First-principles data

formula  space group  method  remark  result
K2SnBr4 (potassium tin bromide)  C2/m, #12  DFT (PBEsol)  -  reciprocal of the direction-averaged inverse hole effective mass 0.924 m₀; VRH shear modulus G 7.14 GPa; aggregate Young's modulus Y (VRH) 18.23 GPa; Poisson's ratio (Hill) 0.276; polycrystalline longitudinal sound velocity 2.542 km/s
Cs3At2IBr3Cl3  Cm, #8  DFT (r2SCAN)  doubtful  reciprocal of the direction-averaged inverse hole effective mass 1.406 m₀